Simulation summary

Formula, Space group, Case, Theory, Remark, Result, experiment
monoclinic Al2GaInO6, Cm, -, DFT (LDA), -, hole eff. mass (directional harmonic avg.) 2.612 mₑ, -
SbGaSe2Te, -, freestanding sheet, DFT-PBEsol, doubtful, CBM depth below vacuum 4.37 eV, -
tetragonal WBaO4, I4_1/amd, -, DFT-PBEsol, -, formation energy from the elements -2.67 eV atom⁻¹, "WBaO4 (I41/a): formation enthalpy = -407.7 kcal/mol, or -2.947 eV/atom (298 K)"
tetragonal Pb2Pd, I4/mcm, -, DFT (LDA), -, average DOS within approximately ±0.2 eV of the Fermi level 0.519 states/eV per atom, -
O3-RhNaO2, -, "neutral O vacancy, 28 atoms per supercell, pure elements as reference", SevenNet-0 (machine-learned potential), -, formation energy 2.98 eV, -
orthorhombic Ga3AsN2(110) surface, Cmc2_1, 10.3 Å thick film, r2SCAN+rVV10, -, valence band maximum below the vacuum level 5.66 eV, -
cubic BiSb, Pm-3m, -, DFT-PBE, doubtful, average DOS within approximately ±0.4 eV of the Fermi level 0.613 states/eV per atom, -
Al2CS, R3m, -, PET-MAD-S 1.6 (machine-learned potential), -, C11 192.7 GPa; C12 60.15 GPa; C13 24.05 GPa; C33 288.6 GPa; C44 -15.84 GPa, -